First-principles data

Compound; Space group; Theory; Remark; Result
GeMoSi; P4/mmm; PET-OMat-S (machine-learned potential); -; "polycrystalline shear modulus in the Voigt-Reuss-Hill approximation 141.7 GPa; VRH Young's modulus 335.5 GPa; elastic constant C11 326.6 GPa; elastic constant C12 112.3 GPa; elastic constant C13 81.10 GPa; elastic constant C33 389.2 GPa"
SbSc2Te; P4/mmm; PET-OMAD-S (machine-learned potential); -; "polycrystalline shear modulus in the Voigt-Reuss-Hill approximation 38.91 GPa; VRH Young's modulus 98.55 GPa; elastic constant C11 116.6 GPa; elastic constant C12 76.33 GPa; elastic constant C13 16.21 GPa; elastic constant C33 182.2 GPa"
PdV; P4/nmm; MEAM (force field); doubtful: it relaxed to a cell whose proportions differ from the given one's by over 8%; "polycrystalline shear modulus in the Voigt-Reuss-Hill approximation 52.79 GPa; VRH Young's modulus 145.1 GPa; elastic constant C11 205.6 GPa; elastic constant C12 185.2 GPa; elastic constant C13 158.7 GPa; elastic constant C33 332.6 GPa"
Bi4Co3NiZr4; P-43m; MACE-MPA-0 (machine-learned potential); -; "polycrystalline shear modulus in the Voigt-Reuss-Hill approximation 66.40 GPa; VRH Young's modulus 172.3 GPa; maximum phonon frequency at Γ (simulation cell) 244.4 1/cm; mixing enthalpy with respect to F-43m ZrNiBi and F-43m ZrCoBi -2.738 meV per atom; Voigt-Reuss-Hill Poisson ratio ν_VRH 0.297; longitudinal acoustic velocity (polycrystalline average) 4.825 km/s"
Sr4O3F2; C2/m; SevenNet-l3i5+D3(BJ) (machine-learned potential); -; "polycrystalline shear modulus in the Voigt-Reuss-Hill approximation 30.91 GPa; VRH Young's modulus 79.87 GPa; Voigt-Reuss-Hill Poisson ratio ν_VRH 0.292; longitudinal acoustic velocity (polycrystalline average) 4.983 km/s; transverse sound velocity v_t of the polycrystalline aggregate 2.700 km/s; Debye temperature Θ_D from the average sound velocity 336.2 K"
Ag8Ga2Sb; C2/m; MACE-MPA-0 (machine-learned potential); -; "polycrystalline shear modulus in the Voigt-Reuss-Hill approximation 15.51 GPa; VRH Young's modulus 43.29 GPa; maximum phonon frequency at Γ (simulation cell) 135.4 1/cm; Voigt-Reuss-Hill Poisson ratio ν_VRH 0.396; longitudinal acoustic velocity (polycrystalline average) 3.127 km/s; transverse sound velocity v_t of the polycrystalline aggregate 1.300 km/s"
CoFePt6; Fm-3m; MACE-MPA-0 (machine-learned potential); -; "polycrystalline shear modulus in the Voigt-Reuss-Hill approximation 95.91 GPa; VRH Young's modulus 255.0 GPa; elastic constant C11 340.3 GPa; elastic constant C12 203.7 GPa; elastic constant C44 120.4 GPa; Voigt-Reuss-Hill Poisson ratio ν_VRH 0.330"
IrMgRuTa; F-43m; PET-OMAD-S (machine-learned potential); -; "polycrystalline shear modulus in the Voigt-Reuss-Hill approximation 112.1 GPa; VRH Young's modulus 287.2 GPa; elastic constant C11 343.2 GPa; elastic constant C12 156.9 GPa; elastic constant C44 126.8 GPa; Voigt-Reuss-Hill Poisson ratio ν_VRH 0.281"
Br4K2Te; I4/mmm; HSE; -; "polycrystalline shear modulus in the Voigt-Reuss-Hill approximation 4.73 GPa; VRH Young's modulus 12.15 GPa; elastic constant C11 24.09 GPa; elastic constant C12 4.76 GPa; elastic constant C13 3.20 GPa; elastic constant C33 16.21 GPa"
H4K3NaS4; P1; PET-OMAD-S (machine-learned potential); -; "polycrystalline shear modulus in the Voigt-Reuss-Hill approximation 2.69 GPa; VRH Young's modulus 7.31 GPa; maximum phonon frequency at Γ (simulation cell) 2581 1/cm; mixing enthalpy with respect to Pmc21 KHS and Pmc21 NaHS 4.624 meV per atom; Voigt-Reuss-Hill Poisson ratio ν_VRH 0.358; longitudinal acoustic velocity (polycrystalline average) 2.991 km/s"
AgCuSr2Zn; Cm; MACE-MPA-0 (machine-learned potential); -; "polycrystalline shear modulus in the Voigt-Reuss-Hill approximation 14.31 GPa; VRH Young's modulus 36.80 GPa; mixing enthalpy with respect to Immm Sr2Cu2Zn and Immm Sr2Ag2Zn 8.761 meV per atom; Voigt-Reuss-Hill Poisson ratio ν_VRH 0.286; longitudinal acoustic velocity (polycrystalline average) 3.027 km/s; transverse sound velocity v_t of the polycrystalline aggregate 1.657 km/s"
C5TaTi4; I4/m; PET-OMat-S (machine-learned potential); -; "polycrystalline shear modulus in the Voigt-Reuss-Hill approximation 177.9 GPa; VRH Young's modulus 435.4 GPa; elastic constant C11 517.6 GPa; elastic constant C12 141.0 GPa; elastic constant C13 127.5 GPa; elastic constant C33 537.2 GPa"